Computed values

With r2SCAN-D4/SMD//B3LYP-D4 with no outer waters, we obtain for the reaction [Sn(H2O)5]²⁺ + C3H4N2 ⇌ [Sn(C3H4N2)(H2O)3]²⁺ + 2 H2O in aqueous solution (ligand, in any protonation state: imidazole) (remark: the same calculation in ωB97M-V/SMD missed its lab check; the method's mean absolute error on like measurements is 8.8 log units) a common logarithm of the equilibrium binding constant at 25 °C of 4.6.

With r2SCAN-D4/SMD//B3LYP-D4 with 12 explicit outer waters, we obtain for the aqueous equilibrium [Cu(H2O)6]²⁺ + C4H2O4²⁻ ⇌ [Cu(C4H2O4)(H2O)3] + 3 H2O (ligand, in any protonation state: maleate) (remark: the same calculation in ωB97M-V/SMD missed its lab check; the method's mean absolute error on like measurements is 1.9 log units) a common logarithm of the equilibrium binding constant at 25 °C of 7.0.

Calculations on the aqueous equilibrium [In(H2O)6]³⁺ + C4H5NO4²⁻ ⇌ [In(C4H5NO4)(H2O)4]⁺ + 2 H2O (ligand, in any protonation state: iminodiacetate) with ωB97M-V/SMD//B3LYP-D4 with 12 explicit outer waters plus a DLPNO-CCSD(T) correction found without them (remark: the same calculation in ωB97M-V/SMD missed its lab check; the method's mean absolute error on like measurements is 2.3 log units; a structure keeps a stray imaginary mode) yield a common logarithm of the equilibrium binding constant at 25 °C of 19.5.

With LC-ωPBE-D3(BJ)/SMD//B3LYP-D4 with no outer waters, we obtain for the reaction of [Al(H2O)6]³⁺ with H2PO2⁻ in water to give [Al(H2PO2)(H2O)5]²⁺ and H2O (ligand, in any protonation state: hypophosphite) (remark: the same calculation in ωB97M-V/SMD missed its lab check; the method's mean absolute error on like measurements is 8.8 log units) a common logarithm of the equilibrium binding constant at 25 °C of 14.0.

With LC-ωPBE-D3(BJ)/SMD//B3LYP-D4 with no outer waters, we obtain for [Co(C2H4NO2)(H2O)4]⁺(aq) + C2H4NO2⁻(aq) ⇌ [Co(C2H4NO2)2(H2O)2](aq) + 2 H2O (ligand, in any protonation state: glycinate) (remark: the same calculation in ωB97M-V/SMD missed its lab check; the method's mean absolute error on like measurements is 8.8 log units) a common logarithm of the equilibrium binding constant at 25 °C of 11.0.

Calculations on the aqueous equilibrium [Ru(H2O)6]³⁺ + I⁻ ⇌ [RuI(H2O)5]²⁺ + H2O with r2SCAN-D4/SMD//B3LYP-D4 with 12 explicit outer waters (remark: the same calculation in ωB97M-V/SMD missed its lab check; the method's mean absolute error on like measurements is 1.9 log units) yield a common logarithm of the equilibrium binding constant at 25 °C of 3.1.

With ωB97M-V/C-PCM//B3LYP-D4 with no outer waters, we obtain for the aqueous equilibrium [Mn(H2O)6]²⁺ + HO2⁻ ⇌ [Mn(HO2)(H2O)5]⁺ + H2O (ligand, in any protonation state: peroxide) (remark: the same calculation in ωB97M-V/SMD missed its lab check) a common logarithm of the equilibrium binding constant at 25 °C of 16.1.

With ωB97M-V/C-PCM//B3LYP-D4 with no outer waters, we obtain for the aqueous equilibrium [Ga(H2O)6]³⁺ + C6H5O7³⁻ ⇌ [Ga(C6H5O7)(H2O)3] + 3 H2O (ligand, in any protonation state: citrate) (remark: the same calculation in ωB97M-V/SMD missed its lab check) a common logarithm of the equilibrium binding constant at 25 °C of 55.0.

With ωB97M-V/SMD//B3LYP-D4 with 12 explicit outer waters, we obtain for the aqueous equilibrium [In(H2O)6]³⁺ + C3H6NO2⁻ ⇌ [In(C3H6NO2)(H2O)4]²⁺ + 2 H2O (ligand, in any protonation state: L-alaninate) (remark: this method missed its lab check; the method's mean absolute error on like measurements is 1.8 log units) a common logarithm of the equilibrium binding constant at 25 °C of 8.2 and a ΔG°_rxn(25 °C) of -47.0 kJ mol⁻¹.

Calculations on the aqueous-phase displacement of H2O from the [Co(H2O)6]²⁺ ion by I⁻ to form [CoI(H2O)5]⁺ with PBE0-D3(BJ)/SMD//B3LYP-D4 with no outer waters (remark: the same calculation in ωB97M-V/SMD missed its lab check; the method's mean absolute error on like measurements is 8.8 log units) yield a common logarithm of the equilibrium binding constant at 25 °C of 3.8.

Calculations on the ligand substitution reaction [Ga(H2O)6]³⁺ + CH4N2O → [Ga(CH4N2O)(H2O)5]³⁺ + H2O in water (ligand, in any protonation state: urea) with ωB97M-V/SMD//B3LYP-D4 with 12 explicit outer waters (remark: this method missed its lab check; the method's mean absolute error on like measurements is 1.8 log units) yield a common logarithm of the equilibrium binding constant at 25 °C of -0.7 and a ΔG°_rxn(25 °C) of 4.2 kJ mol⁻¹.

With ωB97M-V/SMD//B3LYP-D4 with no outer waters, we obtain for the aqueous equilibrium [Co(H2O)6]²⁺ + C10H12N2O8⁴⁻ ⇌ [Co(C10H12N2O8)(H2O)]²⁻ + 5 H2O (ligand, in any protonation state: ethylenediaminetetraacetate) (remark: this method missed its lab check; the method's mean absolute error on like measurements is 8.1 log units) a common logarithm of the equilibrium binding constant at 25 °C of 43.8 and a ΔG°_rxn(25 °C) of -249.8 kJ mol⁻¹.

With PBE0-D3(BJ)/SMD//B3LYP-D4 with no outer waters, we obtain for the aqueous equilibrium [Fe(NH2OH)2(H2O)4]³⁺ + NH2OH ⇌ [Fe(NH2OH)3(H2O)3]³⁺ + H2O (ligand, in any protonation state: hydroxylamine) (remark: the same calculation in ωB97M-V/SMD missed its lab check; the method's mean absolute error on like measurements is 8.8 log units) a common logarithm of the equilibrium binding constant at 25 °C of 6.7.

With ωB97M-V/C-PCM//B3LYP-D4 with no outer waters, we obtain for [In(H2O)6]³⁺(aq) + C2H4NO2⁻(aq) ⇌ [In(C2H4NO2)(H2O)4]²⁺(aq) + 2 H2O (ligand, in any protonation state: glycinate) (remark: the same calculation in ωB97M-V/SMD missed its lab check) a common logarithm of the equilibrium binding constant at 25 °C of 28.6.

With LC-ωPBE-D3(BJ)/SMD//B3LYP-D4 with no outer waters, we obtain for the aqueous-phase conversion of [Al(H2O)6]³⁺ to [Al(C7H3NO4)(H2O)3]⁺ by uptake of C7H3NO4²⁻ and loss of 3 H2O (ligand, in any protonation state: dipicolinate) (remark: the same calculation in ωB97M-V/SMD missed its lab check; the method's mean absolute error on like measurements is 8.8 log units) a common logarithm of the equilibrium binding constant at 25 °C of 30.0.

Calculations on the aqueous equilibrium [Ga(C2H4NO2)(H2O)4]²⁺ + C2H4NO2⁻ ⇌ [Ga(C2H4NO2)2(H2O)2]⁺ + 2 H2O (ligand, in any protonation state: glycinate) with ωB97M-V/SMD//B3LYP-D4 with 12 explicit outer waters (remark: this method missed its lab check; the method's mean absolute error on like measurements is 1.8 log units) yield a common logarithm of the equilibrium binding constant at 25 °C of 9.1 and a ΔG°_rxn(25 °C) of -52.1 kJ mol⁻¹.

With ωB97M-V/SMD//B3LYP-D4 with 12 explicit outer waters, we obtain for the formation of [Sn(NH3)(H2O)5]²⁺ from [Sn(H2O)5]²⁺ and NH3 in water (remark: this method missed its lab check; the method's mean absolute error on like measurements is 1.8 log units) a common logarithm of the equilibrium binding constant at 25 °C of 0.5 and a ΔG°_rxn(25 °C) of -2.8 kJ mol⁻¹.

Calculations on [Cu(H2O)4]⁺(aq) + C6H4N3⁻(aq) ⇌ [Cu(C6H4N3)(H2O)](aq) + 3 H2O (ligand, in any protonation state: benzotriazole) with PBE0-D3(BJ)/SMD//B3LYP-D4 with 12 explicit outer waters (remark: the same calculation in ωB97M-V/SMD missed its lab check; the method's mean absolute error on like measurements is 2.2 log units) yield a common logarithm of the equilibrium binding constant at 25 °C of 9.9.

With ωB97M-V/C-PCM//B3LYP-D4 with no outer waters, we obtain for the aqueous equilibrium [SbCl5(H2O)] + Cl⁻ ⇌ [SbCl6]⁻ + H2O (remark: the same calculation in ωB97M-V/SMD missed its lab check) a common logarithm of the equilibrium binding constant at 25 °C of 11.8.

Calculations on the formation of [Au(C2H3N3)(OH)] from [Au(H2O)2]⁺ and C2H2N3⁻ in aqueous solution with loss of H2O (ligand, in any protonation state: 1,2,4-triazole) with ωB97M-V/SMD//B3LYP-D4 with 12 explicit outer waters plus a DLPNO-CCSD(T) correction found without them (remark: the same calculation in ωB97M-V/SMD missed its lab check; the method's mean absolute error on like measurements is 2.3 log units) yield a common logarithm of the equilibrium binding constant at 25 °C of 15.0.

With r2SCAN-D4/SMD//B3LYP-D4 with 12 explicit outer waters, we obtain for [Zn(H2O)6]²⁺ + H2PO2⁻ = [Zn(H2PO2)(H2O)5]⁺ + H2O (aqueous) (ligand, in any protonation state: hypophosphite) (remark: the same calculation in ωB97M-V/SMD missed its lab check; the method's mean absolute error on like measurements is 1.9 log units) a common logarithm of the equilibrium binding constant at 25 °C of 1.2.

Calculations on the reaction of [Au(H2O)4]³⁺ with C5H7O2⁻ in water to give [Au(C5H7O2)(H2O)3]²⁺ and H2O (ligand, in any protonation state: acetylacetonate) with PBE0-D3(BJ)/SMD//B3LYP-D4 with no outer waters (remark: the same calculation in ωB97M-V/SMD missed its lab check; the method's mean absolute error on like measurements is 8.8 log units; a structure keeps a stray imaginary mode) yield a common logarithm of the equilibrium binding constant at 25 °C of 48.7.

With ωB97M-V/SMD//B3LYP-D4 with no outer waters, we obtain for the aqueous equilibrium [Ce(H2O)8]³⁺ + C6H5O7³⁻ ⇌ [Ce(C6H5O7)(H2O)6] + 2 H2O (ligand, in any protonation state: citrate) (remark: this method missed its lab check; the method's mean absolute error on like measurements is 8.1 log units) a common logarithm of the equilibrium binding constant at 25 °C of 19.8 and a ΔG°_rxn(25 °C) of -113.0 kJ mol⁻¹.

Calculations on the anation of [VF2(H2O)4]⁺ by F⁻ to yield [VF3(H2O)3] and H2O in aqueous medium with ωB97M-V/SMD//B3LYP-D4 with no outer waters (remark: this method missed its lab check; the method's mean absolute error on like measurements is 8.1 log units) yield a common logarithm of the equilibrium binding constant at 25 °C of 19.0 and a ΔG°_rxn(25 °C) of -108.2 kJ mol⁻¹.

With PBE0-D3(BJ)/SMD//B3LYP-D4 with 12 explicit outer waters, we obtain for the aqueous equilibrium [Au(H2O)2]⁺ + S2O3²⁻ ⇌ [Au(S2O3)(H2O)]⁻ + H2O (ligand, in any protonation state: thiosulfate) (remark: the same calculation in ωB97M-V/SMD missed its lab check; the method's mean absolute error on like measurements is 2.2 log units) a common logarithm of the equilibrium binding constant at 25 °C of 19.8.

With ωB97M-V/C-PCM//B3LYP-D4 with no outer waters, we obtain for TeCl4(H2O)2(aq) + Cl⁻ = TeCl5⁻ + 2 H2O (remark: the same calculation in ωB97M-V/SMD missed its lab check) a common logarithm of the equilibrium binding constant at 25 °C of 8.6.

Calculations on the aqueous equilibrium [Fe(H2O)6]³⁺ + C6H5O7³⁻ ⇌ [Fe(C6H5O7)(H2O)3] + 3 H2O (ligand, in any protonation state: citrate) with LC-ωPBE-D3(BJ)/SMD//B3LYP-D4 with no outer waters (remark: the same calculation in ωB97M-V/SMD missed its lab check; the method's mean absolute error on like measurements is 8.8 log units) yield a common logarithm of the equilibrium binding constant at 25 °C of 41.8.

With DLPNO-CCSD(T)/CBS//B3LYP-D4 plus ωB97M-V/SMD solvation with no outer waters, we obtain for the formation of [Sn(NH3)3(H2O)2]²⁺ from [Sn(NH3)2(H2O)2]²⁺ and NH3 in water (remark: the same calculation in ωB97M-V/SMD missed its lab check; the method's mean absolute error on like measurements is 9.5 log units) a common logarithm of the equilibrium binding constant at 25 °C of 3.1.

Calculations on [Sn(H2O)5]²⁺ + H3SiO4⁻ = [Sn(H3SiO4)(H2O)3]⁺ + 2 H2O (aqueous) (ligand, in any protonation state: silicate) with ωB97M-V/SMD//B3LYP-D4 with 12 explicit outer waters (remark: this method missed its lab check; the method's mean absolute error on like measurements is 1.8 log units) yield a common logarithm of the equilibrium binding constant at 25 °C of 6.3 and a ΔG°_rxn(25 °C) of -36.1 kJ mol⁻¹.

Calculations on the substitution of NH3 for H2O in aqueous [Ni(NH3)(H2O)5]²⁺ to form [Ni(NH3)2(H2O)4]²⁺ with ωB97M-V/SMD//B3LYP-D4 with 12 explicit outer waters (remark: this method missed its lab check; the method's mean absolute error on like measurements is 1.8 log units) yield a common logarithm of the equilibrium binding constant at 25 °C of 5.1 and a ΔG°_rxn(25 °C) of -29.1 kJ mol⁻¹.

Calculations on [Co(H2O)6]²⁺ + H3SiO4⁻ = [Co(H3SiO4)(H2O)5]⁺ + H2O (aqueous) (ligand, in any protonation state: silicate) with r2SCAN-D4/SMD//B3LYP-D4 with no outer waters (remark: the same calculation in ωB97M-V/SMD missed its lab check; the method's mean absolute error on like measurements is 8.8 log units) yield a common logarithm of the equilibrium binding constant at 25 °C of 10.5.

Calculations on the formation of [CdCl3(H2O)3]⁻ from [CdCl2(H2O)4] and Cl⁻ in water with release of H2O with ωB97M-V/SMD//B3LYP-D4 with 12 explicit outer waters plus a DLPNO-CCSD(T) correction found without them (remark: the same calculation in ωB97M-V/SMD missed its lab check; the method's mean absolute error on like measurements is 2.3 log units) yield a common logarithm of the equilibrium binding constant at 25 °C of 1.6.